Simulation summary

AsOSbSr4 [I4mm], V_As; r2SCAN+rVV10 with HSE06 band edges; unpaired-spin count for q = +3: 0.00; unpaired-spin count for q = +2: 1; unpaired-spin count for q = +1: 0.00